RhMnSrGe2, film with its surfaces parallel to the (100) planes, t ≈ 8 Å, outermost Mn atoms replaced with Cu by GGA-PBEsol => average nearest-neighbor distance 2.540 Å, vertical distance between the top and bottom atoms 6.418 Å, distance from a substituted site to the nearest host atom in the film 2.366 Å
Al9Cu4Ni2 (space group P-3m1, trigonal), neutral Cu vacancy (V_Cu) (next to 8 Al and 3 Cu), pure-element reservoirs, 45-atom supercell by MACE-MPA-0 (machine-learned potential) => formation enthalpy 0.74 eV
alpha-NbO2 (space group I4_1/a, tetragonal), neutral O vacancy (V_O) (site 4 of 4), Nb-rich limit, 48-atom supercell by rVV10 (remark: doubtful: it includes the strain energy of another functional's geometry) => formation enthalpy 1.81 eV
Sn2SiTe2SeS (space group Cm, monoclinic) by GGA-PBEsol => V/N 32.2 Å^3/atom
GaLaIn (space group P-62m, hexagonal) by SCAN => calculated bandgap 0.00 eV
Al3Cu2Ba (space group P6/mmm, hexagonal) by r²SCAN => unit cell dimension a 5.646 Å, lattice constant c 4.167 Å
Cu2Pd (space group I4/mmm, tetragonal), (001) slab, d_slab = 8.9 Å by GGA-PBEsol => WF 4.55 eV
Cr3CN (space group Cmcm), (110) surface, 10.5 Å film by v2-sregTM => density of states N(E) averaged over approximately EF ± 0.2 eV 0.905 states/eV per atom
AgCaTeI (space group C2/m, monoclinic) by rev-vdW-DF2 => V/N 32.2 Å^3/atom
RhLaP (space group I4_1md, tetragonal), (110) slab, d_slab = 5.8 Å by GGA-PBEsol => density of states N(E) averaged over approximately EF ± 0.2 eV 0.611 states/eV per atom
Heusler Ru2MnSb, Mn-site Fe (Fe_Mn), substitution level 1/8 by HSE => density of states N(E) averaged over approximately EF ± 0.4 eV 0.306 states/eV per atom, spin polarization near the Fermi level 60.79 %, total spin moment per cell 34.25 μB, largest on-site spin moment 4.158 μB
MnTa2 (space group I4/mmm, tetragonal), neutral Ta vacancy (V_Ta), Ta-rich limit, 27-atom supercell by r2SCAN-L (remark: doubtful: it includes the strain energy of another functional's geometry) => formation enthalpy 4.15 eV